Relaxed structures from a DFT study of In on Hf's site near the interface of amorphous HfO2 on amorphous In3GaZn2O8

They can include metastable forms and reference structures, such as a clean host or a free molecule. Learned potentials proposed many of the starting structures, and made any amorphous part.

A periodic cell (Ga10Hf39In31O160Zn20, net moment 1 μB), relaxed in HSE06:
260
Lattice="11 0 0 0 11 0 0 0 26.6804" pbc="T T T"
O 4.335 5.781 0.33
In 1.713 9.248 0.266
O 5.043 0.031 0.527
O 3.47 8.291 0.72
Ga 0.828 4.085 0.753
O 10.502 5.401 0.917
In 9.633 1.832 0.957
Zn 5.06 1.891 1.103
O 0.4 7.793 1.12
O 7.025 5.316 1.432
Zn 6.897 7.401 1.423
O 7.421 9.673 1.472
O 8.851 7.362 1.569
In 9.602 9.405 1.791
In 1.895 0.948 1.934
O 0.6 2.598 1.914
O 0.691 10.221 1.896
O 1.934 5.075 1.965
In 4.847 9.525 1.957
In 3.653 6.533 2.105
Zn 7.207 0.422 2.289
O 3.556 2.156 2.432
Zn 5.93 4.14 2.443
In 8.893 5.279 2.351
Ga 0.725 6.467 2.401
O 9.228 0.419 2.481
O 6.44 2.295 2.508
O 9.169 3.217 2.766
O 5.371 7.634 2.758
O 3.105 10.414 2.919
Zn 3.018 3.824 3.261
O 2.109 7.367 3.266
O 4.597 5.044 3.444
O 5.759 10.716 3.545
O 10.486 5.984 3.656
In 1.516 9.26 3.687
Zn 4.198 0.849 3.847
O 10.241 9.108 3.881
Zn 7.763 2.445 3.962
In 10.997 3.351 3.997
O 7.889 5.639 4.237
O 0.65 1.283 4.306
In 9.926 0.125 4.521
O 1.841 3.989 4.746
In 5.752 6.592 4.658
In 9.217 7.399 4.664
O 7.994 0.688 4.939
O 7.261 8.109 4.866
In 6.613 9.949 5.316
O 3.452 1.312 5.509
O 9.795 3.679 5.633
O 7.062 3.104 5.672
O 3.811 6.914 5.662
O 1.823 9.307 5.735
Ga 8.087 4.662 5.845
In 2.582 5.269 6.194
In 1.511 1.109 6.253
O 6.309 5.524 6.343
O 4.722 9.71 6.318
O 10.628 0.023 6.525
O 9.886 7.913 6.546
Ga 3.329 8.475 6.503
Zn 5.5 3.597 6.843
Ga 4.241 0.402 6.918
In 7.612 1.433 6.945
Zn 0.295 9.164 6.971
O 7.426 10.368 7.195
O 5.554 1.575 7.387
O 3.821 4.248 7.448
O 8.804 5.299 7.449
O 1.003 5.503 7.461
In 10.566 3.959 7.656
O 2.719 0.276 7.916
O 0.836 2.236 7.917
Ga 9.148 7.028 7.936
O 9.068 2.305 8.063
Zn 6.364 6.049 8.163
O 2.796 8.105 8.228
In 10.287 0.572 8.566
O 7.534 7.546 8.731
O 6.327 4.08 8.79
O 0.457 9.761 8.856
Zn 1.465 6.711 8.956
In 7.026 9.654 9.073
O 10.405 7.004 9.284
Zn 5.421 1.33 9.402
Zn 2.123 1.916 9.354
In 4.287 4.464 9.482
In 2.591 9.765 9.527
O 5.025 10.398 9.553
O 7.286 1.27 9.724
In 8.011 3.359 9.745
O 9.023 10.036 9.731
O 10.025 4.225 9.782
O 5.258 6.407 9.825
O 3.981 2.461 9.88
O 2.652 5.623 10.196
Ga 10.497 8.792 10.255
O 10.41 1.185 10.521
O 2.308 0.435 10.742
O 1.319 8.041 10.688
Ga 9.797 5.891 10.776
In 7.006 7.05 10.958
In 3.751 7.155 11.132
O 6.64 9.062 11.145
In 8.504 0.575 11.244
O 1.643 2.948 11.174
O 8 5.258 11.161
O 9.161 7.65 11.317
O 3.577 9.136 11.502
Ga 5.157 10.119 11.51
In 10.604 3.017 11.57
Zn 0.744 0.377 11.847
O 8.506 2.7 11.774
In 3.561 1.898 11.908
O 4.027 4.031 12.145
In 2.016 4.777 12.07
O 10.8 9.676 12.08
O 5.426 0.861 12.215
O 10.854 5.202 12.17
O 5.437 6.734 12.533
In 1.342 8.312 12.78
Zn 8.09 4.219 12.909
O 2.623 6.593 13.017
O 8.055 10.682 13.015
In 9.137 8.783 13.079
O 10.847 1.533 13.161
Ga 5.033 5.077 13.187
O 2.644 1.028 13.571
O 5.19 9.838 13.672
O 6.419 4.122 13.815
O 10.713 7.474 13.842
O 1.279 3.959 13.96
Zn 5.893 8.046 13.956
O 7.755 7.745 14.109
Hf 6.376 0.367 14.201
Zn 3.368 10.379 14.336
O 9.207 4.617 14.438
Hf 0.005 5.591 14.391
Zn 9.803 0.778 14.704
Hf 1.231 2.049 14.687
O 2.148 8.872 14.655
O 4.348 5.28 15.014
O 5.248 1.892 15.09
O 0.502 0.03 15.42
O 8.1 0.427 15.39
In 3.102 7.142 15.433
Zn 8.285 6.706 15.582
O 10.485 2.477 15.664
O 4.987 7.912 15.66
Hf 5.953 3.777 15.796
O 1.486 5.947 15.855
O 2.493 2.42 16.242
O 5.884 10.749 16.193
O 10.018 5.959 16.27
O 3.122 10.736 16.306
O 7.569 2.774 16.371
O 6.896 5.456 16.38
Hf 9.318 3.885 16.45
Hf 1.35 9.784 16.692
Hf 4.364 1.197 16.868
O 7.647 7.92 17.083
Hf 5.818 8.915 17.204
Hf 7.813 0.874 17.326
O 4.749 3.366 17.327
O 2.465 7.946 17.423
O 10.788 8.307 17.388
O 0.13 4.123 17.626
Hf 0.65 6.448 17.67
O 9.491 10.678 17.683
Hf 2.002 3.327 17.931
O 8.607 4.654 18.21
O 5.975 1.268 18.334
O 9.254 2.07 18.263
Hf 7.058 6.03 18.364
O 5.301 7.402 18.449
Hf 9.04 8.803 18.367
O 4.51 9.913 18.53
O 7.236 10.016 18.524
O 1.287 10.71 18.494
O 3.376 1.911 18.683
O 2.176 5.19 18.731
O 0.901 2.151 19.151
Hf 10.485 0.574 19.256
O 5.96 4.824 19.349
Hf 3.571 8.17 19.36
Hf 5.255 2.995 19.46
Hf 10.033 3.686 19.457
O 10.669 5.885 19.52
O 8.333 7.19 19.515
O 1.46 7.729 19.795
O 10.012 9.502 20.018
Hf 5.902 10.699 20.041
Hf 2.502 0.695 20.097
O 6.829 2.463 20.536
O 4.523 1.048 20.729
O 9.831 1.955 20.724
O 8.696 4.514 20.735
Hf 1.517 5.797 20.655
O 3.604 6.592 20.657
O 2.716 9.724 20.736
O 5.087 9.062 20.934
O 0.644 0.201 21.02
O 0.468 4.009 21.051
O 4.294 3.696 21.153
Hf 9.295 6.35 21.155
Hf 0.701 9.09 21.215
O 7.349 10.658 21.377
O 2.304 1.942 21.724
O 0.093 6.984 21.915
Hf 7.482 3.512 22.026
Hf 0.323 2.161 22.09
O 8.047 7.622 22.115
Hf 4.384 5.508 22.213
O 6.399 5.231 22.395
O 2.256 5.647 22.546
Hf 3.907 9.15 22.596
Hf 4.154 2.165 22.66
Hf 8.209 9.539 22.672
O 1.964 8.573 22.829
O 10.222 9.415 22.813
O 4.197 0.05 23.125
O 8.837 5.356 23.084
O 6.19 2.377 23.276
O 8.889 2.628 23.297
O 4.792 7.379 23.279
O 4.037 4.068 23.634
O 0.598 0.69 23.731
O 0.422 3.261 23.826
Hf 7.254 6.601 23.808
Hf 1.346 6.88 23.83
O 7.27 8.661 24.27
O 8.614 10.925 24.259
O 3.209 1.845 24.567
Hf 9.714 4.224 24.561
Hf 7.533 1.714 24.688
Hf 10.51 10.264 24.7
O 6.134 0.206 24.943
O 10.93 5.922 24.913
O 3.751 9.215 24.852
O 5.756 5.815 25.012
O 2.806 6.319 25.054
O 0.586 8.52 25.246
Hf 4.125 0.131 25.264
Hf 1.169 1.915 25.267
O 8.038 3.517 25.502
O 8.414 6.264 25.483
Hf 3.848 4.349 25.601
Hf 4.487 7.404 25.592
Hf 7.291 9.903 26.078
O 10.845 0.587 26.202
O 10.592 3.133 26.214
O 9.296 9.163 26.22
O 2.16 3.526 26.282
Zn 6.754 4.696 26.312
O 5.265 3.197 26.401
Hf 10.023 7.123 26.365
O 2.375 0.303 26.506
O 7.947 0.972 26.639
O 6.039 8.314 26.561

A periodic cell (Ga10Hf39In31O160Zn20, charge +1), relaxed in HSE06:
260
Lattice="11 0 0 0 11 0 0 0 26.6804" pbc="T T T"
O 4.351 5.789 0.344
In 1.718 9.255 0.278
O 5.068 0.018 0.518
O 3.475 8.294 0.728
Ga 0.831 4.09 0.754
O 10.507 5.405 0.923
In 9.635 1.837 0.96
Zn 5.087 1.878 1.1
O 0.401 7.8 1.126
O 7.037 5.311 1.436
Zn 6.905 7.397 1.432
O 7.431 9.684 1.483
O 8.856 7.364 1.582
In 9.614 9.403 1.8
In 1.902 0.952 1.945
O 0.607 2.602 1.911
O 0.702 10.225 1.905
O 1.943 5.075 1.966
In 4.859 9.521 1.961
In 3.666 6.533 2.123
Zn 7.226 0.415 2.332
O 3.572 2.156 2.421
Zn 5.939 4.129 2.439
In 8.902 5.275 2.359
Ga 0.735 6.469 2.402
O 9.245 0.417 2.478
O 6.448 2.283 2.52
O 9.18 3.213 2.766
O 5.384 7.631 2.767
O 3.119 10.416 2.917
Zn 3.033 3.821 3.255
O 2.119 7.365 3.272
O 4.614 5.037 3.447
O 5.768 10.705 3.554
O 10.502 5.974 3.659
In 1.536 9.259 3.692
Zn 4.219 0.856 3.833
O 10.261 9.1 3.89
Zn 7.78 2.452 3.968
In 0.018 3.354 3.99
O 7.907 5.62 4.249
O 0.671 1.278 4.297
In 9.947 0.121 4.511
In 5.781 6.57 4.66
In 9.242 7.388 4.673
O 1.866 3.974 4.75
O 8.011 0.673 4.923
O 7.286 8.089 4.862
In 6.63 9.923 5.308
O 3.475 1.302 5.501
O 9.82 3.671 5.63
O 7.086 3.09 5.686
O 3.84 6.891 5.662
O 1.858 9.293 5.741
Ga 8.11 4.649 5.858
In 1.539 1.09 6.235
In 2.623 5.242 6.199
O 4.749 9.686 6.325
O 6.337 5.511 6.356
Ga 3.357 8.448 6.504
O 10.664 10.992 6.511
O 9.912 7.878 6.564
Ga 4.265 0.383 6.896
In 7.636 1.4 6.927
Zn 5.524 3.583 6.861
Zn 0.328 9.129 6.964
O 7.461 10.336 7.179
O 5.579 1.551 7.375
O 3.852 4.243 7.482
O 8.832 5.261 7.474
O 1.039 5.48 7.46
In 10.609 3.94 7.638
O 2.756 0.265 7.915
O 0.87 2.212 7.909
O 9.108 2.274 8.034
Ga 9.176 6.993 7.956
Zn 6.37 6.041 8.17
O 2.837 8.074 8.237
In 10.329 0.535 8.534
O 7.561 7.519 8.749
O 6.35 4.057 8.802
O 0.512 9.729 8.854
Zn 1.503 6.675 8.956
In 7.056 9.625 9.053
Zn 2.185 1.884 9.317
O 10.447 6.964 9.301
Zn 5.451 1.3 9.376
In 4.322 4.454 9.525
In 2.655 9.747 9.518
O 5.057 10.363 9.562
O 7.322 1.191 9.669
In 8.058 3.308 9.666
O 9.072 9.977 9.702
O 10.057 4.195 9.784
O 5.274 6.412 9.826
O 4.022 2.437 9.868
O 2.662 5.6 10.232
Ga 10.544 8.745 10.232
O 10.437 1.148 10.484
O 2.368 0.419 10.735
O 1.372 8.022 10.711
Ga 9.81 5.843 10.799
In 7.008 7.038 10.978
In 3.746 7.153 11.13
In 8.528 0.483 11.193
O 1.69 2.925 11.197
O 8.003 5.22 11.158
O 6.73 9.095 11.18
O 9.172 7.598 11.304
In 10.638 2.982 11.534
O 3.634 9.134 11.531
Ga 5.21 10.123 11.515
Zn 0.766 0.312 11.746
O 8.535 2.606 11.693
In 3.611 1.909 11.89
O 4.101 4.043 12.125
In 2.051 4.742 12.115
O 10.807 9.636 12.074
O 5.495 0.893 12.208
O 10.831 5.127 12.223
O 5.416 6.751 12.524
Zn 7.895 4.013 12.733
In 1.318 8.267 12.803
In 9.134 8.726 13.046
O 10.916 1.473 13.095
O 2.605 6.574 13.066
O 8.213 10.733 13.078
Ga 4.993 5.118 13.282
O 2.723 1.022 13.583
O 5.231 9.902 13.672
O 10.688 7.39 13.824
O 6.496 4.222 13.879
Zn 5.822 8.071 13.942
O 1.33 3.915 14.006
O 7.687 7.759 14.043
Hf 6.349 0.477 14.225
Zn 3.405 10.3 14.338
Zn 9.702 0.653 14.426
O 9.57 3.801 14.449
Hf 0.035 5.522 14.453
Hf 1.29 1.959 14.598
O 2.107 8.863 14.679
O 4.339 5.262 15.008
O 5.186 1.978 15.099
O 10.164 2.74 15.258
O 8.063 0.578 15.381
In 3.138 7.01 15.353
O 0.403 0.19 15.472
Zn 8.135 6.826 15.579
O 4.907 8.046 15.652
Hf 5.737 3.932 15.812
O 1.392 6.024 15.917
O 9.737 5.833 15.975
O 2.388 2.376 16.246
O 5.861 10.831 16.197
O 3.087 10.757 16.279
O 7.369 2.825 16.489
O 7.007 5.397 16.458
Hf 9.055 3.954 16.641
Hf 1.333 9.819 16.657
Hf 4.305 1.244 16.876
O 7.579 7.975 17.088
Hf 5.743 8.987 17.202
Hf 7.737 0.941 17.319
O 4.574 3.433 17.365
O 2.441 7.976 17.436
O 10.73 8.314 17.366
O 0.083 4.125 17.555
O 9.423 10.735 17.695
Hf 0.793 6.608 17.811
Hf 1.981 3.369 17.904
O 9.271 2.179 18.138
O 5.897 1.306 18.343
O 8.612 4.776 18.361
Hf 7.001 6.115 18.406
Hf 8.992 8.854 18.375
O 5.272 7.442 18.453
O 4.456 9.957 18.533
O 7.181 10.06 18.53
O 1.256 10.732 18.459
O 3.32 1.915 18.685
O 2.178 5.216 18.763
O 0.875 2.196 19.13
Hf 10.475 0.613 19.221
O 5.926 4.851 19.339
Hf 3.567 8.205 19.403
Hf 5.196 3.029 19.473
Hf 10.092 3.729 19.479
O 10.693 5.902 19.541
O 8.313 7.241 19.534
O 1.444 7.721 19.754
O 10.008 9.521 19.996
Hf 2.477 0.717 20.111
Hf 5.872 10.738 20.053
O 6.802 2.493 20.509
O 4.488 1.082 20.739
O 9.813 1.976 20.673
Hf 1.521 5.793 20.715
O 3.584 6.629 20.703
O 2.671 9.738 20.734
O 8.757 4.509 20.802
O 5.045 9.086 20.92
O 0.607 0.22 21
O 0.496 4.007 21.067
O 4.259 3.726 21.168
Hf 9.286 6.374 21.176
Hf 0.67 9.111 21.225
O 7.314 10.674 21.388
O 2.27 1.943 21.742
O 0.096 7.001 21.914
Hf 7.466 3.516 22.012
Hf 0.281 2.149 22.108
O 8.031 7.644 22.122
Hf 4.386 5.529 22.257
O 6.403 5.244 22.389
O 2.251 5.658 22.592
Hf 3.888 9.157 22.615
Hf 4.133 2.179 22.674
Hf 8.189 9.559 22.683
O 1.947 8.588 22.83
O 10.21 9.431 22.802
O 4.187 0.057 23.124
O 8.848 5.407 23.112
O 6.182 2.38 23.26
O 8.9 2.636 23.266
O 4.793 7.4 23.287
O 0.582 0.698 23.728
O 4.04 4.077 23.655
O 0.424 3.266 23.825
Hf 7.256 6.62 23.826
Hf 1.344 6.903 23.872
O 7.266 8.68 24.281
O 8.616 10.942 24.252
O 3.204 1.847 24.569
Hf 9.721 4.23 24.554
Hf 7.531 1.722 24.677
Hf 10.501 10.27 24.711
O 6.134 0.22 24.935
O 10.922 5.933 24.925
O 3.745 9.222 24.856
O 5.747 5.823 25.009
O 2.804 6.34 25.082
Hf 4.126 0.137 25.269
Hf 1.17 1.921 25.271
O 0.587 8.533 25.252
O 8.032 3.534 25.468
O 8.394 6.288 25.511
Hf 3.856 4.359 25.625
Hf 4.491 7.417 25.614
Hf 7.283 9.926 26.099
O 10.852 0.589 26.203
O 10.589 3.139 26.212
O 9.291 9.175 26.224
O 2.159 3.533 26.279
Zn 6.766 4.711 26.31
O 5.272 3.201 26.409
Hf 10.013 7.129 26.381
O 2.383 0.311 26.511
O 7.951 0.99 26.626
O 6.045 8.321 26.576
